formula	space group	case	functional	H–As bond length at the defect (64-site supercell, single k-point) [angstrom]	total magnetic moment (spin contribution) [μ_B]
cubic AsB	F-43m	As–H complex (As(B)–H(i)), C3v-symmetric defect, net charge 0	DFT-r2SCAN	1.581	1